With r2SCAN+rVV10, we obtain for Pb2TeBr2 in P-3m1 a mean atomic volume of 34.8 A^3/atom.

With r2SCAN, we obtain for Fe8Co2Si in C2/m a mean atomic volume of 11.5 A^3/atom.

With r2SCAN+rVV10, we obtain for Rb2HfBr5F in I4mm a mean atomic volume of 31.8 A^3/atom.

With r2SCAN, we obtain for B₂H₂In₂O₁₈P₄Rb₂ in P1̄ a mean atomic volume of 12.4 A^3/atom.